DFT results

K3RhCl6 in P21/c by r2SCAN with spin–orbit coupling => valence-band spin-splitting energy 0.00 meV, valence-band spin-splitting coefficient α 0.00 eV Å, conduction-electron spin splitting 0.00 meV, SOC-induced spin-splitting parameter α (conduction band) 0.00 eV Å
Rb2Hg2TeO6 in C2/m by r2SCAN with spin–orbit coupling => valence-band spin-splitting energy 0.00 meV, valence-band spin-splitting coefficient α 0.00 eV Å, conduction-electron spin splitting 0.00 meV, SOC-induced spin-splitting parameter α (conduction band) 0.00 eV Å